First-principles data

bare Mo(110), C atom (bonded to H, 2 C and Zr; one of 5 alike) of intact adsorbed ZrCp(NMe2)3, coverage 0.89 per nm² by PBEsol ΔSCF on r2SCAN+rVV10 geometries (remark: not checked against measurements; the hole is probably overscreened in this small cell; a charge-transfer final state, so the main line may lie higher) → core-level C 1s binding-energy shift (relative to C bonded to H, 2 C and Zr in gaseous ZrCp(NMe2)3, after adding the adsorbate-free surface's work function) 0.03 eV
α-cristobalite SiO₂ (101) with silanol number αOH = 4.9 nm⁻² (single silanols), C atom (in C6H18ClInSbSi2; bonded to 3 H and Si; one of 6 alike) of the adsorbed product of the step O-InCl2* + Sb(SiMe3)3 → O-InCl(Sb(SiMe3)2)* + SiMe3Cl (earlier: InCl3 monomer binds at O-H and loses Cl as HCl), adsorbate coverage of 0.61 per nm² by PBEsol ΔSCF on r2SCAN+rVV10 geometries (remark: not checked against measurements; the product may have lower forms; less sure, as electrons probably drifted into a level that the hole pulls down) → core-level C 1s binding-energy shift (relative to C bonded to 3 H and Si in gaseous Sb(SiMe3)3) 0.24 eV
α-Al₂O₃, substitutional F impurity at the O site complexed with a substitutional C impurity at the O site (F_{O}–C_{O}), charge -3, atom: C with 5 Al at 1.89 to 2.07 Å, part of the defect by r2SCAN ΔSCF (remark: such values missed their lab check; less sure, as charge may have moved towards the hole) → C 1s core-level shift with respect to C_Al in the +1 charge state -13.15 eV, core-hole screening contribution to the C 1s binding-energy shift with respect to substitutional C_Al with charge +1 -0.76 eV
bare (101) surface of anatase TiO₂, C atom (bonded to 2 H, C and S) of intact adsorbed BuSH, adsorbate coverage of 0.86 per nm² by r2SCAN ΔSCF on r2SCAN+rVV10 geometries (remark: not checked against measurements) → core-level C 1s binding-energy shift (relative to C bonded to 2 H, C and S in gaseous BuSH) -0.38 eV, initial-state part of the C 1s shift (relative to C bonded to 2 H, C and S in gaseous BuSH) 0.86 eV, final-state (screening) part of the C 1s shift (relative to C bonded to 2 H, C and S in gaseous BuSH) -1.24 eV
nitrided SiO2 on the polar faces of 4H-SiC, C atom (bonded to 3 Si at 1.80 to 1.82 Å; 1.9 Å from the defect's centre; 3.4 Å into the 4H-SiC from the interface at the C face (000-1) of 4H-SiC) at interstitial H (charge -1; 2.1 Å into the 4H-SiC from the interface at the C face (000-1) of 4H-SiC) in a stack by r2SCAN ΔSCF on HSE06 geometries (remark: atoms' shifts narrowly missed their lab check; one small model of the interface) → C 1s BE shift (reference: mean peak position inside defect-free 4H-SiC) -1.82 eV
β-Si₃N₄(0001) (6.0 NH₂/nm², 6.0 NH/nm²), C atom (in a molecule with no bond to the surface; bonded to 3 C and Hf; one of 2 alike) of intact adsorbed Hf(MeCp)2Me(OMe), adsorbate coverage of 0.67 per nm² by PBEsol ΔSCF on r2SCAN+rVV10 geometries (remark: not checked against measurements) → core-level C 1s binding-energy shift (relative to C bonded to 3 C and Hf in gaseous Hf(MeCp)2Me(OMe)) -1.04 eV
OH-terminated m-HfO₂(1̄11) (terminal OH: 2.3 nm⁻², bridging OH: 2.3 nm⁻²), C atom (in C4H12N2Zr; bonded to 3 H and N; one of 4 alike) of the adsorbed product of the step O-H* + O-Zr(NMe2)3* → (O)2Zr(NMe2)2* + HNMe2 (earlier: Zr(NMe2)4 binds at O-H and loses NMe2 as HNMe2), adsorbate coverage of 0.76 per nm² by HSE06 ΔSCF on r2SCAN+rVV10 geometries (remark: not checked against measurements; the product may have lower forms) → C 1s BE shift relative to the average over 8 C atoms with 3 H and one N neighbor in free Zr(NMe2)4 molecules -0.40 eV
clean Co(0001), C atom (in C2H5; bonded to 3 H and C) of the adsorbed product of the step ZnEt* → Zn* + Et* (earlier: ZnEt2 dissociates at its bond to Et), adsorbate coverage of 1.19 per nm² by RPBE ΔSCF on r2SCAN+rVV10 geometries (remark: not checked against measurements; the product may have lower forms) → C 1s CLS (reference: C bonded to 3 H and C in gas-phase Et2Zn, work function φ of the adsorbate-free surface added) -0.91 eV
hydroxylated monoclinic ZrO2(-111), with 4.5 bridging OH per nm², C atom (bonded to 3 H and Hf) of intact adsorbed Hf(MeCp)2Me(OMe), coverage 0.75 per nm² by HSE06 ΔSCF on r2SCAN+rVV10 geometries (remark: not checked against measurements) → core-level C 1s binding-energy shift (relative to C bonded to 3 H and Hf in gaseous Hf(MeCp)2Me(OMe)) -0.54 eV
clean p(2×2)-reconstructed Si₀.₅Ge₀.₅(100) surface with asymmetric dimers, C atom (in C8H13Pt; bonded to 3 C) of reacted Pt(MeCp)Me3 (split into C8H13Pt (on Ge and Si) and CH3 (on Si)), adsorbate coverage of 0.82 per nm² by r2SCAN ΔSCF on r2SCAN+rVV10 geometries (remark: not checked against measurements; one random arrangement of the alloy; other products may be lower; less sure, as electrons probably drifted into a level that the hole pulls down) → core-level C 1s binding-energy shift (relative to C bonded to 3 C and Pt in gaseous Pt(MeCp)Me3) -0.91 eV, final-state (screening) part of the C 1s shift (relative to C bonded to 3 C and Pt in gaseous Pt(MeCp)Me3) -2.03 eV
clean Si(100)-p(2×2) with buckled dimers, C atom (in C12H29N3Ta; bonded to N and 3 C) of reacted Ta(NtBu)(NEt2)3 (split into C12H29N3Ta (on Si) and C4H10N (on Si)), adsorbate coverage of 0.42 per nm² by HSE06 ΔSCF on r2SCAN+rVV10 geometries (remark: not checked against measurements; other products may be lower) → core-level C 1s binding-energy shift (relative to C bonded to N and 3 C in gaseous Ta(NtBu)(NEt2)3) 0.47 eV
Ru(0001) fully covered with fcc-site H, C atom (in a molecule with no bond to the surface; bonded to 2 H, C and Ga; one of 3 alike) of intact adsorbed GaEt3, adsorbate coverage of 0.99 per nm² by r2SCAN ΔSCF on r2SCAN+rVV10 geometries (remark: not checked against measurements) → core-level C 1s binding-energy shift (relative to C bonded to 2 H, C and Ga in gaseous GaEt3, after adding the adsorbate-free surface's work function) -1.40 eV, initial-state part of the C 1s shift (relative to C bonded to 2 H, C and Ga in gaseous GaEt3, after adding the adsorbate-free surface's work function) 0.06 eV, final-state (screening) part of the C 1s shift (relative to C bonded to 2 H, C and Ga in gaseous GaEt3, after adding the adsorbate-free surface's work function) -1.46 eV
clean β-Ga₂O₃(010) surface, C atom (bonded to 2 H, O and C) of intact adsorbed EtOH, adsorbate coverage of 0.73 per nm² by PBEsol ΔSCF on r2SCAN+rVV10 geometries (remark: not checked against measurements; the surface is metastable, as it has a lower form) → C 1s binding energy shift relative to the C bonded to 2 H, O and C in ethanol vapor 0.21 eV
bare GaN(10-10), C atom (in C5HF6O2; bonded to O and 2 C) of reacted hexafluoroacetylacetone (enol) (split into C5HF6O2 (on Ga and N) and H (on N)), coverage 1.01 per nm² by PBEsol ΔSCF on r2SCAN+rVV10 geometries (remark: not checked against measurements; other products may be lower) → XPS chemical shift of C 1s referenced to C bound to O and 2 C in gaseous Hhfac, with bond lengths to heavy atoms of 1.31, 1.36 and 1.52 Å -2.49 eV
clean Ta(110), C atom (bonded to 3 H and C) of intact adsorbed EtSH, adsorbate coverage of 0.81 per nm² by RPBE ΔSCF on r2SCAN+rVV10 geometries (remark: not checked against measurements; at best metastable, as a reacted form is lower; a charge-transfer final state, so the main line may lie higher) → core-level C 1s binding-energy shift (relative to C bonded to 3 H and C in gaseous EtSH, after adding the adsorbate-free surface's work function) -0.99 eV
clean AlN(101̄0) surface, C atom (bonded to O and 2 C, and to N of the surface) of intact adsorbed hexafluoroacetylacetone (enol), adsorbate coverage of 1.08 per nm² by HSE06 ΔSCF on r2SCAN+rVV10 geometries (remark: not checked against measurements; at best metastable, as a reacted form is lower) → XPS chemical shift of C 1s referenced to C bound to O and 2 C in gaseous Hhfac, with bond lengths to heavy atoms of 1.31, 1.36 and 1.52 Å -1.05 eV
amorphous InGaZnO4 with 6.9 OH per nm², C atom (bonded to 3 H and N; C-N 1.46 Å) of intact adsorbed ZrCp(NMe2)3, coverage 0.86 per nm² by HSE06 ΔSCF on r2SCAN+rVV10 geometries (remark: not checked against measurements; one small patch, and a learned potential made the glass; the surface is metastable, as it has a lower form; at best metastable, as a reacted form is lower) → C 1s core-level shift relative to C bonded to 3 H and N in gas-phase ZrCp(NMe2)3 -1.19 eV
bare W(110), C atom (bonded to H and 2 C, and to W of the surface) of intact adsorbed Ru(EtCp)2, coverage 0.88 per nm² by RPBE ΔSCF on r2SCAN+rVV10 geometries (remark: not checked against measurements; partly dissociated, with a bond stretched by over 18%) → EB(C 1s) + Φ(adsorbate-free surface) − EB(C 1s of C bonded to H, 2 C and Ru in gaseous Ru(EtCp)2, heavy neighbors at 1.43, 1.43 and 2.18 Å) -1.28 eV
clean Pt(111), C atom (bonded to 3 F and C; C-F 1.34 Å, C-C 1.53 Å) of intact adsorbed hexafluoroacetylacetone (enol), adsorbate coverage of 0.94 per nm² by PBEsol ΔSCF on r2SCAN+rVV10 geometries (remark: not checked against measurements) → core-level C 1s binding-energy shift (relative to C bonded to 3 F and C in gaseous Hhfac, 1.34, 1.34, 1.34 and 1.52 Å from its heavy neighbours, after adding the adsorbate-free surface's work function) -1.90 eV
pristine (010) facet of Pnma NiSi (smallest lattice constant b), C atom (bonded to H and 2 C, and to Ni of the surface; one of 2 alike) of adsorbed MgCp2 (with a ligand detached from its metal), adsorbate coverage of 0.89 per nm² by RPBE ΔSCF on r2SCAN+rVV10 geometries (remark: not checked against measurements; the thin slab distorts; the surface is metastable, as it has a lower form; partly dissociated, with a bond stretched by over 18%; at best metastable, as a reacted form is lower) → core-level C 1s binding-energy shift (relative to C bonded to H, 2 C and Mg in gaseous MgCp2, after adding the adsorbate-free surface's work function) -1.15 eV
clean C54-TiSi₂(001) slab, C atom (in C4H10N; bonded to 3 H and C, and to Ti of the surface) of reacted Ta(NtBu)(NEt2)3 (split into C12H29N3Ta (on Si and Ti) and C4H10N (on Si and Ti)), adsorbate coverage of 0.64 per nm² by RPBE ΔSCF on r2SCAN+rVV10 geometries (remark: not checked against measurements; the thin slab distorts; the surface is metastable, as it has a lower form; other products may be lower) → core-level C 1s binding-energy shift (relative to C bonded to 3 H and C in gaseous Ta(NtBu)(NEt2)3, a mean over 6 such atoms, after adding the adsorbate-free surface's work function) -1.07 eV
clean NiAl(110) surface, C atom (bonded to H and 2 C; one of 4 alike) of adsorbed MgCp2 (with a ligand detached from its metal), adsorbate coverage of 1.08 per nm² by r2SCAN ΔSCF on r2SCAN+rVV10 geometries (remark: not checked against measurements; partly dissociated, with a bond stretched by over 18%) → core-level C 1s binding-energy shift (relative to C bonded to H, 2 C and Mg in gaseous MgCp2, after adding the adsorbate-free surface's work function) -1.26 eV, initial-state part of the C 1s shift (relative to C bonded to H, 2 C and Mg in gaseous MgCp2, after adding the adsorbate-free surface's work function) 1.39 eV, final-state (screening) part of the C 1s shift (relative to C bonded to H, 2 C and Mg in gaseous MgCp2, after adding the adsorbate-free surface's work function) -2.65 eV
wurtzite (B4) ZnO with a bare (101̄0) surface, C atom (in C2H5S; bonded to 3 H and C) of reacted EtSH (split into C2H5S (on Zn) and H (on O)), adsorbate coverage of 0.75 per nm² by r2SCAN ΔSCF on r2SCAN+rVV10 geometries (remark: not checked against measurements; other products may be lower) → C 1s ΔBE vs. C bonded to 3 H and C in EtSH gas -1.05 eV, initial-state part of the C 1s shift (relative to C bonded to 3 H and C in gaseous EtSH) 0.49 eV, final-state (screening) part of the C 1s shift (relative to C bonded to 3 H and C in gaseous EtSH) -1.54 eV
gaseous chlorodimethylindium (InMe2Cl), C atom (bonded to 3 H and In; one of 2 alike), isolated gas-phase molecule by all-electron r2SCAN ΔSCF on r2SCAN+rVV10 geometries (remark: its lab check passed, but lacked some of these elements) → C 1s core-level shift with respect to C bound to 4 H atoms in gaseous CH₄ -0.76 eV